Q: What does r2SCAN give for Sr5Sn3 (I4/mcm)?
A: The net moment is 0.00 μB/atom.

Q: What does HSE06+D3 give for Rb2 S4 Se1 (No. 5)?
A: The net moment is 0.00 μB/atom.

Task: estimate the r2SCANh result for trirutile Bi2MgO6.
Answer: net moment 0.00 μB/atom

Task: estimate the r2SCAN+rVV10 result for InIr3Te2S3 (P212121).
Answer: net moment 0.00 μB/atom

Q: What does r2SCAN give for Ru6 Sc1 Si2 Ti3 (No. 71)?
A: The net moment is 0.00 μB/atom.

Q: What does r2SCAN give for In5 La3 O12 (No. 230)?
A: The net moment is 0.00 μB/atom.

Task: estimate the r2SCAN+rVV10 result for Hf2TaSe6 (P-31m).
Answer: net moment 0.00 μB/atom

Q: What does r2SCAN+rVV10 give for Cs1 O12 Pb5 Sc1 (No. 12)?
A: The net moment is 0.00 μB/atom.

Q: What does r2SCAN+rVV10 give for PrC12Br2 (Pmm2) (remark: 4f moments left out)?
A: The net moment is 0.00 μB/atom.

Q: What does r2SCAN+rVV10 give for ordered CdTe0.875Se0.125 (No. 216)?
A: The net moment is 0.00 μB/atom.

Task: estimate the HSE06 result for La2 O5 Zr1 (No. 62).
Answer: net moment 0.00 μB/atom

Q: What does r2SCAN give for Ba5 O9 Sn2 (No. 5)?
A: The net moment is 0.00 μB/atom.